OH⁻ attack on a GeCl3-OGeH3 cluster representing GeO2 with Ge–O bond rupture in aqueous medium, plus 3 explicit H2O, etchant conc. 1 M, proceeding associatively; ωB97M-V/SMD//B3LYP-D4 (remark: this method missed its lab check); electronic part (gas phase) of the Gibbs activation barrier at 25 °C 67.9 kJ/mol; implicit solvation contribution to the free energy barrier at 25 °C -21.4 kJ/mol; ΔZPE term of the free-energy barrier ΔG‡ at 25 °C -5.7 kJ/mol; thermal enthalpy term ΔH‡_therm of the Gibbs energy of activation at 25 °C -6.4 kJ/mol; −TΔ‡S (25 °C) 14.3 kJ/mol
OH-terminated α-quartz SiO2(0001) with 9.7 OH nm⁻² as geminal silanols, C atom (in CF2; bonded to 2 F, and to O and Si of the surface) of reacted CF2 (turned into CHF2O (with OH from the slab, on Si)), adsorbed at a surface density of 0.70 × 10¹⁴ per cm²; r2SCAN ΔSCF on r2SCAN+rVV10 geometries (remark: not checked against measurements; other products may be lower); C 1s core-level shift with respect to C bound to 2 F atoms in gaseous CF2 -2.22 eV; C 1s CLS in the initial-state approximation, relative to C bonded to 2 F in an isolated CF2 molecule 0.19 eV; final-state term of ΔBE(C 1s) vs. gas-phase CF2 (reference C bonded to 2 F) -2.41 eV
orthorhombic Al2Ti (#65), point defect C_i, with b the longer of the a and b axes; RPBE (remark: not checked against measurements); ΔEf relative to the most stable C site (Al-rich limit set by E_f = 0 for a native defect) 0.00 eV; ΔEf relative to the most stable C site (Ti-rich limit set by E_f = 0 for a native defect) 0.00 eV; ΔEf relative to the most stable C site (midpoint chemical potentials) 0.00 eV
the reaction Ta((CH3)3CN)(N(CH3)2)3* → Ta((CH3)3CN)(N(CH3)2)2* + N(CH3)2* on N-terminated ε-TaN(10-11); r2SCAN+rVV10//rev-vdW-DF2 (remark: the same calculation in rev-vdW-DF2 missed its lab check); transition-state energy relative to the adsorbed reactant 0.08 eV; transition-state energy relative to the gas-phase reactant -4.51 eV
MoI3 surface species on tetragonal MoSi2(110) with Mo and Si in the outermost layer; detailed balance with unit sticking on RPBE//rev-vdW-DF2 (remark: the same calculation in rev-vdW-DF2 missed its lab check on binding energies); lg(k_des/s⁻¹) at T = 200 °C -21.2; lg(k_des/s⁻¹) at T = 300 °C -14.3; lg(k_des/s⁻¹) at T = 400 °C -9.4
amorphous HfO2 with 6.7 OH per nm², full inhibitor layer of bis(dimethylamino)dimethylsilane (bound by SiMe2(NMe2)2 + H* → SiC4H12N* + C2H7N), 1.19 nm² cell, 1.7 molecules per nm²; rev-vdW-DF2//r2SCAN+rVV10 (remark: r2SCAN+rVV10 missed its lab check on layers' densities and losses; one patch of a glass that a learned potential made; sensitive to the site; the full layer is bonded otherwise than a lone molecule); mean reaction energy per molecule -1.20 eV; ΔE for re-adding the most weakly bound molecule to the layer -1.14 eV
surface reaction CH3CH2OH_ads → CH2CH2OH_ads + H_ads on Rh(111) with 6.0 × 10¹⁴ cm⁻² of preadsorbed Cl, 1.01 nm² surface supercell; r2SCAN+rVV10//rev-vdW-DF2 (remark: the same calculation in rev-vdW-DF2 missed its lab check on clean surfaces' barriers; the slab's lower magnetic state isn't used); transition-state energy relative to the adsorbed reactant 0.83 eV; ETS − E(separately adsorbed products) 0.54 eV; coverage-induced shift of the transition-state energy from its clean-surface value, both relative to the gas phase 0.13 eV
a-InGaZnO (In:Ga:Zn = 4:1:1) with one O atom replaced by N, original O-site coordination: 1 Zn + 3 In at 2.02, 2.16, 2.16 and 2.39 Å, respectively; HISS (remark: a learned potential made the glass; not checked against measurements, and a related check on crystals missed; a single hole may be bound too weakly; one site in one model); U_eff 0.33 eV